{"compound": "half-Heusler MgCuBi", "method": "DFT-PBEsol", "density of states within about 0.2 eV of the Fermi energy [states/eV per atom]": 0.186, "mean Fermi speed [10⁵ m/s]": 8.001, "Drude ħω_p (rms average over x, y and z) [eV]": 3.818, "ρ × λ (directional average) [10⁻¹⁶ Ω m²]": 27.52}
{"compound": "fcc Ni", "method": "DFT-PBE", "bulk elastic modulus [GPa]": 197, "experimental value": "bulk modulus 190 GPa (polycrystal, 300 K)"}
{"compound": "La₂Ag₃Pd₃Al₄", "space_group": "Amm2, No. 38", "system": "ε_biax = -2.4% in the (100) plane", "method": "DFT (r2SCAN)", "density of states within about 0.4 eV of the Fermi energy [states/eV per atom]": 0.462, "strain energy per atom [meV atom⁻¹]": 12.05, "direction-averaged in-plane stress σ_ip (positive for tension) [GPa]": -4.405}
{"compound": "CaCr₂Ge₂", "space_group": "Fddd, No. 70", "method": "DFT-PBE", "net magnetization [Bohr magnetons per atom]": 0.00}
{"compound": "CdI2-type PdTe₂", "system": "under 6 GPa", "method": "PBEsol+SOC", "density of states within about 0.2 eV of the Fermi energy [states/eV per atom]": 0.475, "mean Fermi speed [10⁵ m/s]": 6.600}
{"compound": "zinc blende SiGe", "system": "+3.6% (110) biaxial strain, out-of-plane dimension fixed", "method": "PET-MAD-S 1.6 (machine-learned potential)", "strain energy per atom [meV atom⁻¹]": 31.62, "direction-averaged in-plane stress σ_ip (positive for tension) [GPa]": 6.032}
{"compound": "HgCd3S2Se2", "space_group": "Pmm2", "method": "DFT-PBEsol", "remark": "doubtful: the gap is so narrow that the bands may be inverted", "electron effective mass m* [m_e]": 0.04}
{"compound": "BaZn₂Si₂", "space_group": "Imm2, No. 44", "method": "DFT-PBEsol", "E_f [eV/atom]": -0.29}
{"compound": "WMoS3Se", "space_group": "P3m1", "system": "+4.5% shear strain between [1-100] and [11-20]", "method": "PBE+D3(BJ)", "strain energy per atom [meV atom⁻¹]": 10.18, "shear component of the stress tensor [GPa]": 4.029}
{"compound": "IrCu₂", "space_group": "I4/mmm, No. 139", "system": "ε_biax = -1% in the (110) plane", "method": "AM05", "density of states within about 0.2 eV of the Fermi energy [states/eV per atom]": 0.890, "mean Fermi speed [10⁵ m/s]": 3.767, "strain energy per atom [meV atom⁻¹]": 2.053, "direction-averaged in-plane stress σ_ip (positive for tension) [GPa]": -2.682}
{"compound": "GeSi₅N₈", "space_group": "I4̄, No. 82", "system": "under uniaxial strain of +1.5% in the [110] direction", "method": "DFT (LDA)", "volume per atom [Å^3/atom]": 9.8}
{"compound": "MgZnTe₂", "space_group": "P4̄m2, No. 115", "method": "SevenNet-0 (machine-learned potential)", "volume per atom [Å^3/atom]": 31.9}